Computed values

CaSn3SeS3 (space group P4/mmm)
functional: LDA
remark: doubtful: it includes the strain energy of another functional's geometry
mixing energy relative to CaSn3Se4 and CaSn3S4 in the Pm-3m structure: 12.91 meV/atom

SiGe (space group Pmma), (001) surface, 16.8 Å film, hydrogen-capped
functional: PET-OMAD-S (machine-learned potential)
surface energy γ relative to the bulk crystal and gas-phase H2: 0.584 J m-2

WC-type TaC (space group P-6m2), (11-20) surface plane, 7.6 Å film
functional: PET-OMat-S (machine-learned potential)
surface energy σ: 2.33 J m-2
lab value: TaC (phase not stated): mean surface energy 1.29 J/m² (1373 K)

NiAl (space group R-3m), Zn dopant on an Al site, 1 in 16
functional: PBEsol
density of states N(E) averaged over approximately E_F ± 0.4 eV: 0.500 states/eV per atom

CaBr2, (001) film, about 11 Å thick, with Pb for the outermost Ca
functional: LAK
E_vac − E_CBM: 3.03 eV

HAlO2, neutral O vacancy (3-fold site) in a sheet, 32-atom cell
functional: HSE06
remark: doubtful
E_vac − E_CBM: 1.25 eV

In3GaTe4 (space group P-1)
functional: PET-OMat-S (machine-learned potential)
cell volume per atom: 30.2 A^3/atom

δ-WN (space group P-6m2), neutral W vacancy, 36-atom cell, W-rich
functional: PBEsol
energy of formation: -2.66 eV

InBeN (space group Cmce), (001) surface plane, 10.1 Å film
functional: r2SCAN
computed band gap: 0.00 eV

Ge3Si3N8 (space group Imm2)
functional: HSE06
computed largest spacing between adjacent energy levels near the Fermi level: 3.323 eV
computed energy of the lowest unoccupied state relative to the highest occupied state: 3.323 eV

InGa5Al3Sb3As6 (space group P31m)
functional: PBEsol
remark: doubtful: the gap is so narrow that the bands may be crossed or inverted
computed band gap: 0.05 eV

VPt2Se6 (space group C2/m), atomically thin sheet, 1 layer
functional: PBE+D3(BJ)
remark: doubtful: the cell's symmetry or starting geometry may have kept it from a lower structure
ΔH_f: -0.26 eV atom⁻¹